First-principles data

Within HSE06 at r2SCAN's lattice, a B atom occupying a Be lattice site in wurtzite beryllia (C3v-symmetric defect, net charge +1) is found to have an average distance between the defect B atom and 4 neighboring O atoms of 1.505 angstrom.